DFT results

Formula	Symmetry	System	Theory	Remark	Result
(001)-oriented ZnSc₆N₄ surface	I4/mmm	-	r2SCAN	-	E_surf 1.33 J/m2
Hf₂N₂Te	Immm	-	r2SCAN	-	bulk modulus K 124 GPa
BaNiO₂	Cmcm	temperature: 600, bands: hse06, carriers: holes, doping: 19	phonons at Γ and the response to a field (r2SCAN+U+rVV10)	-	DC dielectric constant specified in the AMSET settings 22.7; effective POP energy 30 meV
Ca₃MgGeN₄	Pnna	-	r2SCAN	-	atomic volume 14.3 Å³ per atom
Ti₂Te	P4/nmm	-	r2SCAN+D4	the magnetic order is undecided	magnetization M 0.00 μB/atom
(101̄1)-oriented ThMo₆Se₈ surface	R3̄	-	r2SCAN+rVV10	-	E_surf 0.81 J/m2
LuCu₃O₃	Im3̄	-	r2SCANh	-	atomic volume 12.6 Å³ per atom
MgZrOsSn	F-43m	-	r2SCAN	-	rigidity modulus 54 GPa; Young's modulus (Y) 144 GPa